Simulation summary

Compound	Symmetry	System	Method	E_surf [J m-2]
CuBiOTe(100)	No. 129	6.0-Å-thick slab	PBE+D3	0.67